Computed values

[rev-vdW-DF2] BOC(CF₃)(CHC(CF₃)(O))* → hfac* + B* on the Ir(111) surface, hfac: hexafluoroacetylacetonate (remark: the barrier may be too low, as DFT didn't follow the whole path; a much lower path may exist): d(B–O) at the transition state for the bond being cleaved = 2.03 Å, magnitude of the TS imaginary frequency with the slab atoms held fixed = 14 cm^-1, total net Bader charge of the adsorbed species in the TS geometry = -0.42 e, ΔE_ZPE‡ for the forward reaction = -0.02 eV
[LC-ωPBE] near-interface Si dangling-bond defect (two Ge neighbors, one Si neighbor) in HfO₂/SiO₂/strained Si₀.₇₅Ge₀.₂₅(001) (lattice-matched in plane to Si), 0.6 Å into the Si0.75Ge0.25 from interface 4, the lower (001) face of Si0.75Ge0.25 against SiO2, total charge 0, reaction: Si• + HCl → Si-Cl + H (remark: one path at one site in one model; the released atom ends up bonded, not free; not checked against measurements): reaction energy ΔEr (EFS − EIS) = -0.24 eV
[DD-PBE0] interstitial O₂ molecule in 1:2:1 amorphous In-Ga-Zn oxide (ratio In:Ga:Zn), mean over sites beside voids (remark: a learned potential made the glass; not checked against measurements, and a related check on crystals missed): effective U parameter (correlation energy) = 0.31 eV
[B3LYP-D4/C-PCM] aqueous Ge(OH)2-Ge on an edge of a ten-atom cage cut from germanium and capped with H, as on a (100) face, before any attack on the bond shown by the dash: distance between the central Ge and the leaving Ge = 2.446 Å
[r²SCAN+rVV10] Ta(NtBu)(NEt2)3 adsorbed on hydroxylated monoclinic ZrO2(-111), with 4.5 bridging OH per nm², coverage 0.56 per nm², intact (remark: not checked against measurements): binding energy to the surface (negative if bound) = -1.51 eV
[rev-vdW-DF2//r²SCAN+rVV10] clean TiN(100) surface, MoOCl4 adsorbed on a full inhibitor layer of acetic acid (bound by AcOH → C2H3O2* + ½ H2; 5.6 per nm²), less one molecule per cell,, 1.78 nm² cell (remark: not checked against measurements): molecular adsorption energy (negative if bound) = -3.10 eV
[DFT-r2SCAN] Ru at the Σ13 (431)[-111] STGB in fcc Cu, substituting on the most compressed Cu site, one solute atom per 0.98 nm² (remark: this method missed its lab check): energy of the segregated solute minus that of the solute on a substitutional site in bulk Cu = 0.09 eV
[HISS] self-trapped holes (a peroxide at charge +2) in amorphous InGaZnO4, on atoms within a few Å of an O site at the top of the valence band, originally bonded to Zn at 1.91 Å, In at 2.04 Å, In at 2.10 Å (remark: a learned potential made the glass; not checked against measurements, and a related check on crystals missed; one site in one model): (0/2+) thermodynamic transition level below the conduction band edge = 2.04 eV, (0/2+) thermodynamic transition level above the valence band edge = 1.39 eV